Calculated properties

Task: estimate the HSE06 hybrid DFT result for low-temperature argyrodite Ag₉GaSe₆.
Answer: theoretical band gap 0.68 eV

Q: What does r2SCAN meta-GGA give for rhombohedral Hf₂CN(101̄4) surface [R3̄m]?
A: The adsorption energy of whole H2 in r2SCAN is -0.14 eV.